cyclo[CH(O)CHCHCHCHCH]* + O* → cyclo[CCHCH(O)CHCHCH]* + OH* on Ru(101̄5)
functional: r2SCAN+rVV10//rev-vdW-DF2
remark: the same calculation in rev-vdW-DF2 missed its lab check
activation barrier from reactants adsorbed at infinite separation: 1.24 eV

reaction MoH2(EtCp)2* + O* → MoH2(cyclo[C(CH2CH2)CHCHCHCH])(EtCp)* + OH* on Mo(110)
functional: optB88-vdW//rev-vdW-DF2
remark: the same calculation in rev-vdW-DF2 missed its lab check
activation barrier from reactants adsorbed at infinite separation: 2.32 eV